Sc4Ir3Zn in R-3m by r2SCAN -> CIELAB lightness 76, CIELAB a* (+ red, − green) 2, b* coordinate in CIELAB colour space 19, C*_ab 19
Sr2LaZn3 in Cmmm by r2SCAN -> CIELAB lightness 83, CIELAB a* (+ red, − green) -6, b* coordinate in CIELAB colour space 4, C*_ab 7
Y2MgIr3Ga4 in P-4m2 by r2SCAN -> CIELAB lightness 78, CIELAB a* (+ red, − green) 2, b* coordinate in CIELAB colour space 0.00, C*_ab 2
CaCu2Al3 in Cmcm by r2SCAN -> CIELAB lightness 82, CIELAB a* (+ red, − green) 0.00, b* coordinate in CIELAB colour space -3, C*_ab 3
Li6Sb2S7 in C2/m by r2SCAN -> CIELAB lightness 55, CIELAB a* (+ red, − green) 1, b* coordinate in CIELAB colour space -5, C*_ab 5
La5RuAg2 in Pbam by r2SCAN -> CIELAB lightness 80, CIELAB a* (+ red, − green) -1, b* coordinate in CIELAB colour space 8, C*_ab 8
Y2CoIrAl in Imm2 by r2SCAN -> CIELAB lightness 77, CIELAB a* (+ red, − green) 2, b* coordinate in CIELAB colour space 3, C*_ab 3
Y2TaIr3 in P63/mmc by r2SCAN -> CIELAB lightness 77, CIELAB a* (+ red, − green) 2, b* coordinate in CIELAB colour space 2, C*_ab 3
YNiRhGe2 in P4/nmm by r2SCAN -> CIELAB lightness 76, CIELAB a* (+ red, − green) -3, b* coordinate in CIELAB colour space 1, C*_ab 3
Mn2FeCuN in P4/mmm by r2SCAN -> CIELAB lightness 73, CIELAB a* (+ red, − green) -2, b* coordinate in CIELAB colour space 5, C*_ab 6
TiPd6Ag in P4/mmm by r2SCAN -> CIELAB lightness 86, CIELAB a* (+ red, − green) -1, b* coordinate in CIELAB colour space 1, C*_ab 1
Er5Mg24 in I-43m by r2SCAN -> CIELAB lightness 88, CIELAB a* (+ red, − green) 4, b* coordinate in CIELAB colour space 1, C*_ab 4